First-principles data

[r2SCAN+rVV10] rhombohedral Hf₂SnO₅ (space group #160): magnetic moment = 0.00 μB per atom
[r2SCANh] orthorhombic CuSnO₃ (space group #73): magnetic moment = 0.00 μB per atom
[r2SCAN+rVV10] monoclinic LiAsSe₂ (space group #7): magnetic moment = 0.00 μB per atom
[r2SCAN+rVV10] orthorhombic GaSn₃As₅ (space group #21): magnetic moment = 0.00 μB per atom
[DFT-r2SCAN] orthorhombic Hf₃Cr₃Si₃H₂ (space group #59): magnetic moment = 0.00 μB per atom
[r2SCAN+rVV10] orthorhombic FeGa₂S₅ (space group #31): magnetic moment = 0.00 μB per atom
[DFT-r2SCAN] trigonal Co₃Ni₃C (space group #162) (remark: the magnetic order is undecided): magnetic moment = 0.00 μB per atom
[DFT-r2SCAN] RuIrSe4 (space group Pnma): magnetic moment = 0.00 μB per atom
[DFT-r2SCAN] monoclinic ZnInHfN₃ (space group #6): magnetic moment = 0.00 μB per atom
[DFT-r2SCAN] tetragonal Ir₅Bi (space group #129): magnetic moment = 0.00 μB per atom
[DFT-r2SCAN] tetragonal RbCuMnSe₂ (space group #119): magnetic moment = 0.00 μB per atom
[r2SCAN+rVV10] hexagonal CoRu₂S₆ (space group #193): magnetic moment = 0.00 μB per atom